Calculated properties

Formula; Space group; System; Functional; Remark; Result
the first transition state in the aqueous cleavage of the V-O bond of VO(OH)2-OVO(OH)2 (a cluster model of V2O5) by HCl; -; "3 further explicit waters, etchant at 1 mol/L, its parts already together, a path on which the metal first binds the new group; at this point: V-Cl forms"; B3LYP-D4/C-PCM; -; "V–O distance to the leaving group 1.803 Å; imag. freq. (abs. value) 56 1/cm; length of the forming V–Cl bond 2.820 Å; angle θ between the incipient bond and the bond to the leaving group (LG) 80 deg"
Si–Ge oxidation by H₂O₂(aq) in SiGe modeled as the Si(OH)₃-Ge(SiH₃)₃ cluster; -; extra explicit H2O: 3, etchant: 1 mol/L, reaction type: multistep oxidation; r2SCAN-D4/SMD//B3LYP-D4; this method missed its lab check; "ΔG of the reactant complex vs. separated reactants (25 °C) 13.5 kJ/mol; relative Gibbs energy of the intermediate adduct (25 °C, separated reactants taken as zero) 52.3 kJ/mol; relative free energy of TS2 with respect to the isolated reactants (Ge-O formation, Si-Ge and O-O bond cleavage, transfer of 2 H, at 25 °C) 38.8 kJ/mol; Gibbs free energy of the product complex relative to the separated reactants at 25 °C -429.9 kJ/mol"
HfZrO₄ (HZO); Pc, No. 7; complex of a La atom occupying a Zr lattice site and a Si atom occupying a Hf lattice site, ordered alloy, lowest-energy configuration for each charge state; DFT (r2SCAN); not checked against measurements; "lowest eigenvalue of the elastic dipole tensor in charge state -1, with the Fermi level at the VBM (positive for lattice expansion) 16.7 eV; intermediate principal component of the defect elastic dipole in charge state -1, Fermi energy at the valence-band maximum, positive for a defect that expands the host 21.0 eV; maximum eigenvalue of the elastic dipole tensor P_ij for q = -1 and E_F = E_VBM (positive = expansive) 26.2 eV"
the reaction CH3F* → CH3* + F* on Al/Cu-terminated θ-CuAl2(101); -; -; rev-vdW-DF2; this method missed its lab check; "barrier height from the adsorbed reactant to the transition state 0.41 eV; apparent activation energy relative to the gas-phase reactant 0.19 eV"
near-interfacial La atom occupying one Si site in a stack of SiO₂ on the polar planes of 4H-SiC; -; SiO₂ on carbon-face (0001̄) 4H-SiC, site in the SiC 0.9 Å away from interface 2, with 4 nearest-neighbour C; TASK; "one site in one model; includes a wider rearrangement of the stack; not converged with the cell's size; its depth differs with its charge"; thermodynamic transition level ε(-1/-3) relative to the 4H-SiC valence band maximum 1.45 eV
β-Si3N4(0001) with 6.0 NH2 and 6.0 NH per nm²; -; "C atom (in a molecule with no bond to the surface; bonded to 3 H and C; one of 8 alike) of intact adsorbed Hf(NEt2)4, coverage 0.67 per nm²"; HSE06 ΔSCF on r2SCAN+rVV10 geometries; not checked against measurements; core-level C 1s binding-energy shift (relative to C bonded to 3 H and C in gaseous Hf(NEt2)4) -0.82 eV
hexagonal ZrB₂ (zirconium diboride); P6/mmm, No. 191; vacancy-mediated Cr diffusion, occupying the Zr lattice site, associated with a missing Zr atom; DFT (r2SCAN); -; "Bader charge of Cr in the lowest-energy configuration 1.08 e; magnetic moment of the chromium atom in the minimum-energy configuration 2.29 μ_B; ground-state relaxation volume -9.6 Å³; closest Cr-B contact in the lowest-energy structure 2.46 Å; closest Cr-Zr contact in the lowest-energy structure 3.09 Å"
Si(100)-(2×1)-H phase with all dimers doubly occupied as H–Si–Si–H; -; "band of the wag of CH2 bonded to C and N (mixed with the umbrella of CH3 bonded to C; 5 modes per cell) at the reacting site after the step Si-H* + Hf(NEt2)4 → Si-Hf(NEt2)3* + HNEt2, supercell cross-section 1.2 nm²"; DFT (PBEsol); the product may have lower forms; ω_harm (intensity-weighted mean) 1313 1/cm
RuSi; Pm-3m; dissolved W, rich limits set by the pure elements or spontaneous vacancies, ignoring other compounds; PBEsol on r2SCAN geometries; not checked against measurements; "activation energy for interstitial diffusion at equilibrium under Ru-rich conditions, referenced to the most stable site 8.85 eV; activation energy for interstitial diffusion at equilibrium under Si-rich conditions, referenced to the most stable site 9.77 eV"
out-diffusion of C at Si-terminated C49-TiSi₂(021); -; axes a < c < b, 1.2 C atoms/nm², from its most stable site up to 2.37 Å deep to that on the surface; BEEF-vdW + harmonic transition-state theory on rescaled rev-vdW-DF2 geometries and vibrations; "not checked against measurements; the real surface would probably be partly covered by its own adatoms"; "decimal logarithm of the rate constant k in reciprocal seconds at 200 °C 6.6; decimal logarithm of the rate constant k in reciprocal seconds at 300 °C 7.7; decimal logarithm of the rate constant k in reciprocal seconds at 400 °C 8.6"
amorphous gallium-zinc oxide (1:1 Ga:Zn); -; "Zn atom (with a share of the trapped electrons; neighbours O at 1.90 and 2.09 Å; nearest metal Zn at 2.62 Å; 1.56 Å from the defect) at an O vacancy (charge 0; the missing O was bonded to 1 Ga and 3 Zn; nearest metals Zn at 1.6 Å, Zn at 1.6 Å, Zn at 1.9 Å, Ga at 2.2 Å and Ga at 3.2 Å)"; HSE06 on r2SCAN geometries; "such values missed their lab check; a learned potential made the glass"; "C_Q(⁶⁷Zn) 37.0 MHz; asymmetry parameter of the nuclear quadrupole interaction 0.83"
4H-silicon carbide; -; complex of a Sc atom occupying a Si lattice site and an interstitial F atom, minimum-energy configuration at every charge state; DFT (r2SCAN); not checked against measurements; "ε(0/-2) − E_v 1.15 eV; ∂(ε(0/-2) − E_VBM)/∂P -6 meV/GPa; pressure coefficient of E_C − ε(0/-2) 8 meV/GPa"
a single Cu adatom on monolayer WS2; -; -; transition-state theory on rev-vdW-DF2 with r2SCAN+rVV10's prefactor; the same calculation in r2SCAN+rVV10 missed its lab check on barriers; "hop frequency per pathway in the easiest direction at 25 °C 9.3e+09 s⁻¹; hop frequency per pathway in the easiest direction at 100 °C 3.2e+10 s⁻¹; hop frequency per pathway in the easiest direction at 250 °C 1.3e+11 s⁻¹"
trigonal Al₃Cu₂; P3̄m1, No. 164; randomly placed Al vacancies, 6.0 defects per 100 lattice sites, i.e. 10% of the Al sublattice; DFT (PBEsol); -; "theoretical density 4.71 g/cm^3; volumetric strain with respect to the ideal crystal with an equal number of sites (error bar of at least 0.5 percentage points) -2.8 %"
bare (0001)-oriented ruthenium surface; -; N atom (bonded to 3 C and Al) of intact adsorbed AlH3(NMe3), surface coverage 0.99 nm⁻²; r2SCAN on r2SCAN+rVV10 geometries; -; ground-state QTAIM charge of N -1.30 e
amorphous SiO₂ surface model (OH coverage = 4.1 nm⁻²); -; band of the umbrella of CH3 bonded to C (one mode per cell) at the reacting site before the step O-H* + O-Si(nPr)Cl2* → (O)2Si(nPr)Cl* + HCl (earlier: Si(nPr)Cl3 binds at O-H and loses Cl as HCl), supercell cross-section 1.5 nm²; rev-vdW-DF2; "not checked against measurements; one small patch, and a learned potential made the glass"; surface-normal component of the infrared intensity per cell 0.0 km/mol
single oxygen vacancy near the interface between (100)-oriented orthorhombic Hf₀.₅Zr₀.₅O₂ and the amorphous SiO₂ beneath it; -; d_int = 0.6 Å (in a-SiO₂, from interface #1); hybrid DFT (HSE06); "one site in one model; shallow levels aren't counted; includes a wider rearrangement of the stack"; most stable charge state for E_F at the valence band maximum of orthorhombic Hf₀.₅Zr₀.₅O₂ 2 e
sapphire (alumina); -; interstitial C atom, minimum-energy configuration at every charge state; DD-r2SCAN; not checked against measurements; "lowest principal elastic dipole moment at charge 0 (positive sign: defect expands the lattice) 14.5 eV; middle principal value of the elastic dipole tensor P_ij at q = 0 (positive = expands the crystal) 16.6 eV; largest principal value of the elastic dipole tensor in charge state 0 (positive for lattice expansion) 29.1 eV"
beta-gallium oxide; -; Re atom occupying a Ga lattice site, charge +4, on the Ga site with 4 O at 1.84 to 1.87 Å, atom: O with 1 Re at 1.75 Å, 1.7 Å from the defect; HSE06 ΔSCF on r2SCAN geometries; such values missed their lab check; "O 1s binding energy shift with respect to the corresponding site in the pristine bulk 3.34 eV; O 1s XPS chemical shift vs. the mean of all oxygen sites in the defect-free crystal 3.11 eV"
amorphous gallium-zinc oxide (1:5 Ga:Zn); -; "Zn atom (bonded to 4 O; 2.81 Å from the defect) at an O vacancy (charge +2; the missing O was bonded to 1 Ga and 2 Zn; nearest metals Zn at 2.0 Å, Zn at 2.7 Å, Ga at 2.7 Å, Zn at 2.8 Å and Zn at 3.0 Å)"; DFT (r2SCAN); "not checked against measurements; a learned potential made the glass; includes a lasting rearrangement of the glass; without the cell's charged background, about 0.2 eV higher per unit of positive charge; with the core hole its sign may differ"; "ΔE_B(Zn 1s, initial state) with respect to the pristine-film Zn average 0.13 eV; initial-state Zn 1s core-level shift (CLS) from the same atom's binding energy in the pristine structure 0.19 eV"
aqueous-phase reaction between H₂O₂ and Ge(GeH₃)₃(OGeH₃) forming H₂O and Ge(GeH₃)₂(OGeH₃)₂; -; in pure water, 1 M undissociated molecules, continuum solvation only; ωB97M-V/C-PCM//B3LYP-D4; checked against only a few measurements; ΔG of reaction (25 °C) -361.8 kJ/mol
amorphous SiBCN network in which 8% of the atoms are hydrogen (simulation cell Si₂₈B₂₄N₅₄C₈H₁₀); -; reaction B-C + HBr → B-Br + H-C of one molecule with one B-C bond, for the bond with the lowest-energy transition state found; r2SCAN on r2SCAN+rVV10 geometries; "barely checked against measurements; the glass is a bond-switching model; this glass's gap and easiest reactions may be those of defects; probably about 0.2 eV too low, to judge by coupled cluster on molecules; the molecule may have easier ways to react"; energy barrier relative to the most stable pre-reaction complex at the bond 2.16 eV
amorphous In-Ga oxide (In:Ga = 1:1); -; "O atom (bonded to 2 In and 1 Ga; 3.99 Å from the defect) at interstitial H (charge +1; as a hydroxyl; nearest metals Ga at 2.4 Å, In at 2.6 Å, In at 2.6 Å, In at 2.7 Å and In at 2.9 Å)"; LAK on r2SCAN geometries; "such values missed their lab check; a learned potential made the glass"; ¹⁷O quadrupole coupling C_Q (eQV_zz/h) 5.04 MHz
Dy2O3; Ia-3; Ni on Dy's site, on the 8a site with 6 O neighbours at a mean 2.28 Å; G0W0@r2SCAN + r2SCAN relaxation energies; "less sure for a partly filled d or f shell; a charge may not be stable; the host's gap may be too narrow; not converged with the cell's size; not checked against measurements"; ε(+1/0) − E_v 1.81 eV
Si₃H₈* dissociation into SiH₃SiH₂SiH₂* and H* on the Si-terminated (112) surface of tetragonal MoSi₂ with 14.5 preadsorbed F atoms per nm²; -; cell cross-section 1.24 nm^2; harmonic transition-state theory on RPBE//rev-vdW-DF2; "the layer has a lower arrangement that the search missed; the barrier may be far too high, as the path may not begin at the reactant's lowest pose; the surface itself rearranges; counts from the reactant's rearranged layer; the top may be too high, as its layer is in a higher form than the reactant's; may include a further rebuilding of the surface"; base-10 logarithm of the reaction probability per incident gas molecule at 300 °C, if not blocked by the layer -27.4
wurtzite aluminum nitride; -; complex of a Si atom occupying an Al lattice site and a missing Al atom, charge +1, spin 3/2, about C1 symmetry, nucleus: Al with 4 N at 1.87 to 1.92 Å, 5.05 Å from the atom with the most spin; hybrid DFT (HSE06); "the ground state is unsure; the isotropic part lacks core polarization"; "principal ²⁷Al hyperfine coupling of smallest magnitude -9.38 MHz; intermediate-magnitude principal value of the ²⁷Al hyperfine tensor -10.5 MHz; ²⁷Al principal hyperfine constant A_ii (largest in magnitude) -10.7 MHz"
fluorinated monoclinic HfO2(001), with 7.6 bridging F per nm², then modified (added HF: 0.9 per nm²); -; recoil ejection of OH from the surface, kick along the outward normal to the group OH as a whole, which has 2 O-Hf bonds to the surface and whose O lies 0.96 Å below the highest atom, 1.06 nm² cell at 0 K; PBEsol on r2SCAN geometries; not checked against measurements; frozen-geometry removal energy E_rem of neutral OH 6.68 eV
α-As2Te3; C2/m; interstitial Ag; HSE06 + a hydrogenic model with r2SCAN's band mass; "a lower state may be missing; spin-orbit coupling matters here, and is left out; less sure for a partly filled d or f shell; this method missed its lab check"; "ε(+1/0) − E_v 0.73 eV; E_c − ε(+1/0) 0.00 eV"
Al–N bond scission in Al(NH₂)₂(NH₃)-NHAl(NH₂)₂(NH₃), a molecular model of AlN, via acidic hydrolysis with H₃O⁺ in water; -; with 3 extra water molecules treated explicitly, 1 mol L⁻¹ etchant, via hydrolysis; LC-ωPBE-D3(BJ)/SMD//B3LYP-D4; "this method missed its lab check; the change with temperature is unreliable; the metal has fewer neighbors than in many solids, so may react far more easily than its film; the metal may hold too few waters; ωB97M-V's barriers on metals are below measured ones; forms with a further bridge, which can be much lower, were left out"; "log10 of the pseudo-first-order Eyring rate constant per bond in s⁻¹ at 80 °C and 1 mol/L etchant 4.4; log10 of the pseudo-first-order Eyring rate constant per bond in s⁻¹ at 160 °C and 1 mol/L etchant 6.0"
amorphous In-Ga-Zn-O (In:Ga:Zn = 3:1:1); -; "In atom (bonded to 5 O; 2.74 Å from the defect) at interstitial H (charge +1; as a hydroxyl; nearest metals In at 2.5 Å, Ga at 2.6 Å, Zn at 2.6 Å, In at 2.6 Å and In at 2.7 Å)"; HSE06 on r2SCAN geometries; "such values missed their lab check, which had only other elements; a learned potential made the glass"; C_Q(¹¹⁵In) 138 MHz
interstitial Co in amorphous LaAlO₃; -; +3 charge state, Fermi level at the middle of the gap, averaged over supercells using the most stable site in each; r2SCAN+rVV10 on r2SCAN geometries; "not checked against measurements; a learned potential made the glass"; "E_sol vs. bulk Co 1.76 eV; incorporation energy relative to an isolated Co atom -3.13 eV"
amorphous In-Ga-Zn-O (In:Ga:Zn = 5:1:6); -; In atom (bonded to 6 O at 2.03 to 2.52 Å), non-defective cell, melt-quench realization 7; DFT (r2SCAN); "such values missed their lab check, which had only other elements; a learned potential made the glass"; "C_Q(¹¹⁵In) 219 MHz; asymmetry parameter of the nuclear quadrupole interaction 0.29"